SnHgSeTe in Pm, No. 6 was studied in rVV10, where its mean distance d_avg of the 3 nearest atoms from the Hg site equals 3.054 Å.